DFT results

compound & case & theory & remark & defect-to-electrode electron transfer (Bader charge analysis) & Bader charge of the H atom [e] \\
\hline
interstitial H in a stack of amorphous HfO2 between TiN(001) electrodes & 1.6 Å from the electrode's outer plane at interface 1, 8.6×10¹³ per cm² & LAK & one site in one model & -0.43 & -0.62 \\